{"compound": "rhombohedral GeB31CN31", "space_group": "R3m, rhombohedral", "system": "(01-12) slab", "method": "r²SCAN", "E_surf [J m⁻²]": 2.79}
{"compound": "monoclinic ordered Sn0.1Si0.9", "space_group": "P2_1, monoclinic", "system": "(301) slab", "method": "r²SCAN", "E_surf [J m⁻²]": 1.32}
{"compound": "orthorhombic NaSrCaSiO4F", "space_group": "Ima2, orthorhombic", "system": "(110) slab", "method": "r²SCAN", "E_surf [J m⁻²]": 0.84}
{"compound": "rhombohedral Mg10Sb2Te7", "space_group": "R-3m, rhombohedral", "system": "(11-23) slab", "method": "r2SCAN+rVV10", "E_surf [J m⁻²]": 0.62}
{"compound": "trigonal Sc2TeO6", "space_group": "P321, trigonal", "system": "(11-21) slab", "method": "r²SCAN", "E_surf [J m⁻²]": 1.31}
{"compound": "Mo2Ni21B6", "space_group": "Fm-3m", "system": "(111) surface", "method": "r²SCAN", "E_surf [J m⁻²]": 2.32}
{"compound": "monoclinic SrCaMgTeO6", "space_group": "Pc, monoclinic", "system": "(110) slab", "method": "r²SCAN", "E_surf [J m⁻²]": 1.48}
{"compound": "trigonal Be19SiS19", "space_group": "P3, trigonal", "system": "(10-11) slab", "method": "r²SCAN", "remark": "may be polar", "E_surf [J m⁻²]": 0.83}